Calculated properties

Crystal, Space group, measured, Theory, Remark, Result
CaAl2O4, P21/c, -, r2SCAN, with most of the surface rearranged, elongation of the equilibrium shape 1.029; flatness of the equilibrium shape 1.18; share of the equilibrium shape on its main form of face 16 %; mean surface energy of the equilibrium shape 1.50 J/m²; formation energy of a 5 nm particle -3.169 eV per atom; sphericity of the equilibrium shape 0.95
Ti8AlC4, I4/m, -, r2SCAN, -, elongation of the equilibrium shape 1.15; flatness of the equilibrium shape 1; share of the equilibrium shape on its main form of face 28 %; mean surface energy of the equilibrium shape 2.368 J/m²; formation energy of a 5 nm particle -0.495 eV per atom; sphericity of the equilibrium shape 0.95
Ba₃Ru₂O₇, I4/mmm, -, r2SCAN, -, elongation of the equilibrium shape 1; flatness of the equilibrium shape 1.99; share of the equilibrium shape on its main form of face 51 %; mean surface energy of the equilibrium shape 0.706 J/m²; formation energy of a 5 nm particle -2.099 eV per atom; sphericity of the equilibrium shape 0.81
CaRuO3, Pnma, -, r2SCAN, -, elongation of the equilibrium shape 1.01; flatness of the equilibrium shape 1.02; mean surface energy of the equilibrium shape 1.44 J/m²; formation energy of a 5 nm particle -1.948 eV per atom; sphericity of the equilibrium shape 0.96
Mn₅Fe, Cmmm, -, r2SCAN, -, elongation of the equilibrium shape 1.05; flatness of the equilibrium shape 1.02; mean surface energy of the equilibrium shape 1.93 J/m²; formation energy of a 5 nm particle 0.239 eV per atom
Mn₂Co₃Si, Cmmm, -, r2SCAN, -, elongation of the equilibrium shape 1.01; flatness of the equilibrium shape 1.09; mean surface energy of the equilibrium shape 2.339 J/m²; formation energy of a 5 nm particle -0.127 eV per atom; sphericity of the equilibrium shape 0.96
Sc₇Sb₂Te₂, Imm2, -, r2SCAN, -, elongation of the equilibrium shape 1.03; flatness of the equilibrium shape 1.149; share of the equilibrium shape on its main form of face 23 %; mean surface energy of the equilibrium shape 0.84 J/m²; formation energy of a 5 nm particle -0.760 eV per atom; sphericity of the equilibrium shape 0.95
LiAgF2, R-3m, -, r2SCAN, -, elongation of the equilibrium shape 2.56; flatness of the equilibrium shape 1; share of the equilibrium shape on its main form of face 94.5 %; mean surface energy of the equilibrium shape 0.32 J/m²
Er4GeTe3, Cmmm, -, r²SCAN+rVV10, -, elongation of the equilibrium shape 1.04; flatness of the equilibrium shape 1.002; share of the equilibrium shape on its main form of face 66 %; mean surface energy of the equilibrium shape 0.74 J/m²; formation energy of a 5 nm particle -1.299 eV per atom; sphericity of the equilibrium shape 0.82
BaAu, Pnma, -, r²SCAN+rVV10, -, elongation of the equilibrium shape 1.06; flatness of the equilibrium shape 1.03; share of the equilibrium shape on its main form of face 26 %; mean surface energy of the equilibrium shape 0.642 J/m²; formation energy of a 5 nm particle -0.591 eV per atom; sphericity of the equilibrium shape 0.95
SrAu₂In₂, Pnma, -, r²SCAN+rVV10, -, elongation of the equilibrium shape 1; flatness of the equilibrium shape 1; share of the equilibrium shape on its main form of face 30 %; mean surface energy of the equilibrium shape 0.931 J/m²; formation energy of a 5 nm particle -0.447 eV per atom; sphericity of the equilibrium shape 0.96
CsUSbO6, Imma, -, r2SCAN, with most of the surface rearranged, elongation of the equilibrium shape 1.09; flatness of the equilibrium shape 1.03; mean surface energy of the equilibrium shape 0.906 J/m²; formation energy of a 5 nm particle -2.362 eV per atom
ZrTa2C3, Immm, -, r2SCAN, -, elongation of the equilibrium shape 1; flatness of the equilibrium shape 1.01; mean surface energy of the equilibrium shape 1.71 J/m²; formation energy of a 5 nm particle -0.625 eV per atom; sphericity of the equilibrium shape 0.81
HfNiAl, P6̄2m, -, r2SCAN, -, elongation of the equilibrium shape 1; flatness of the equilibrium shape 1.064; share of the equilibrium shape on its main form of face 47 %; mean surface energy of the equilibrium shape 2.19 J/m²; formation energy of a 5 nm particle -0.413 eV per atom; sphericity of the equilibrium shape 0.97
D88 pentatitanium trisilicide, -, -, r²SCAN+rVV10, -, elongation of the equilibrium shape 1; flatness of the equilibrium shape 1.142; share of the equilibrium shape on its main form of face 31 %; mean surface energy of the equilibrium shape 2.50 J/m²; formation energy of a 5 nm particle -0.524 eV per atom; sphericity of the equilibrium shape 0.97
Fe3Si2O8, P21/c, -, r2SCAN, -, elongation of the equilibrium shape 1.29; flatness of the equilibrium shape 1.05; share of the equilibrium shape on its main form of face 29 %; mean surface energy of the equilibrium shape 0.84 J/m²; formation energy of a 5 nm particle -2.113 eV per atom; sphericity of the equilibrium shape 0.91
Nb₅Si₄, P4₁2₁2, -, r2SCAN, -, elongation of the equilibrium shape 1.12; flatness of the equilibrium shape 1; share of the equilibrium shape on its main form of face 33 %; mean surface energy of the equilibrium shape 1.927 J/m²; formation energy of a 5 nm particle -0.406 eV per atom; sphericity of the equilibrium shape 0.95
Zr4Ir2N, Fd-3m, -, r2SCAN, -, elongation of the equilibrium shape 1; flatness of the equilibrium shape 1; mean surface energy of the equilibrium shape 2.142 J/m²; formation energy of a 5 nm particle -0.922 eV per atom; sphericity of the equilibrium shape 0.99
Cr₈Ru, I4/mmm, -, r2SCAN, -, elongation of the equilibrium shape 1.03; flatness of the equilibrium shape 1; mean surface energy of the equilibrium shape 2.54 J/m²; formation energy of a 5 nm particle 0.309 eV per atom
Ca₂Pd₂In, C2/c, -, r²SCAN+rVV10, -, elongation of the equilibrium shape 1.07; flatness of the equilibrium shape 1.007; share of the equilibrium shape on its main form of face 17 %; mean surface energy of the equilibrium shape 1.08 J/m²; formation energy of a 5 nm particle -0.561 eV per atom; sphericity of the equilibrium shape 0.96
LaHfSbO₆, P312, -, r2SCAN, -, elongation of the equilibrium shape 1; flatness of the equilibrium shape 1.23; mean surface energy of the equilibrium shape 1.09 J/m²; formation energy of a 5 nm particle -2.822 eV per atom; sphericity of the equilibrium shape 0.918
Sc₆GeS₄, Cmcm, -, r2SCAN, -, elongation of the equilibrium shape 1.19; flatness of the equilibrium shape 1.05; share of the equilibrium shape on its main form of face 54 %; mean surface energy of the equilibrium shape 0.932 J/m²; formation energy of a 5 nm particle -1.604 eV per atom; sphericity of the equilibrium shape 0.88
Sc₅CN₄, I4/m, -, r2SCAN, -, elongation of the equilibrium shape 1.05; flatness of the equilibrium shape 1; mean surface energy of the equilibrium shape 1.363 J/m²; formation energy of a 5 nm particle -1.615 eV per atom; sphericity of the equilibrium shape 0.81
V₂Ru, I4/mmm, -, r2SCAN, -, elongation of the equilibrium shape 1; flatness of the equilibrium shape 1; mean surface energy of the equilibrium shape 3.12 J/m²; formation energy of a 5 nm particle -0.056 eV per atom; sphericity of the equilibrium shape 0.97
SrAs₂O₆, P3̄1m, -, r2SCAN, -, elongation of the equilibrium shape 1; flatness of the equilibrium shape 1.01; mean surface energy of the equilibrium shape 0.75 J/m²; formation energy of a 5 nm particle -1.856 eV per atom; sphericity of the equilibrium shape 0.91; share of the equilibrium shape on {0001} 0.0 %
BaMn2O3, Immm, -, r2SCAN, -, elongation of the equilibrium shape 1.04; flatness of the equilibrium shape 1.14; share of the equilibrium shape on its main form of face 43 %; mean surface energy of the equilibrium shape 0.86 J/m²; formation energy of a 5 nm particle -2.149 eV per atom; sphericity of the equilibrium shape 0.95
alpha-PbO2-type germania, -, -, r²SCAN+rVV10, -, elongation of the equilibrium shape 1.028; flatness of the equilibrium shape 1.12; share of the equilibrium shape on its main form of face 30 %; mean surface energy of the equilibrium shape 1.70 J/m²; formation energy of a 5 nm particle -1.749 eV per atom; sphericity of the equilibrium shape 0.96
ScIr₂Ga₇, I4/mmm, -, r²SCAN+rVV10, -, elongation of the equilibrium shape 1; flatness of the equilibrium shape 1.03; share of the equilibrium shape on its main form of face 25 %; mean surface energy of the equilibrium shape 1.40 J/m²; formation energy of a 5 nm particle -0.314 eV per atom; sphericity of the equilibrium shape 0.97
Ti4TaC4, I4/m, -, r2SCAN, -, elongation of the equilibrium shape 1; flatness of the equilibrium shape 1.14; share of the equilibrium shape on its main form of face 62.7 %; mean surface energy of the equilibrium shape 2.04 J/m²; formation energy of a 5 nm particle -0.681 eV per atom; sphericity of the equilibrium shape 0.82
Sc₃SbTe₂, Immm, -, r²SCAN+rVV10, -, elongation of the equilibrium shape 1; flatness of the equilibrium shape 1.02; mean surface energy of the equilibrium shape 0.602 J/m²; formation energy of a 5 nm particle -1.130 eV per atom; sphericity of the equilibrium shape 0.82
Ca₈P₅Se, I4̄, -, r²SCAN+rVV10, with most of the surface rearranged, elongation of the equilibrium shape 1.08; flatness of the equilibrium shape 1; share of the equilibrium shape on its main form of face 28 %; mean surface energy of the equilibrium shape 0.86 J/m²; formation energy of a 5 nm particle -1.303 eV per atom; sphericity of the equilibrium shape 0.96
Ti (titanium), P6/mmm, "Ti (phase not stated): mean surface energy = 1.69 J/m² (solid-vapor, at the melting point)", r2SCAN, -, elongation of the equilibrium shape 1; flatness of the equilibrium shape 1.04; share of the equilibrium shape on its main form of face 41 %; mean surface energy of the equilibrium shape 2.04 J/m²; formation energy of a 5 nm particle 0.272 eV per atom; sphericity of the equilibrium shape 0.96